Calculations on a surface Hf atom (bonded to 6 O, and to O of the adsorbate; 1.3 Å below the adsorbate-free surface's top heavy atom) beside intact adsorbed EtOH on clean m-HfO2(-111) (0.76 nm⁻² coverage) with r2SCAN+rVV10 yield a shortest Hf–O bond length of 2.09 Å, a maximum Hf–O bond length of 2.20 Å and a hafnium–oxygen bond distance to the adsorbate of 2.21 Å.